Computed values

Formula	Space group	System	Method	Result
Co₆N	P3̄1m, No. 162	ferromagnetic order	PBEsol	volume 9.8 Å³/atom
In2Al3P4Sb	Imm2	on the lattice of In2Al3As4Sb	r2SCAN	bulk modulus 49 GPa